Calculated properties

We ran PBE0@PBE on neutral antisite germanium on the silicon sublattice (site 1 of 2) in Ge2O10Si3 (space group C2, No. 5) (30-atom cell) and found that its computed largest eigenvalue gap in the neighborhood of the Fermi level is 6.953 eV and its computed E_gap (HOMO-LUMO) is 6.953 eV.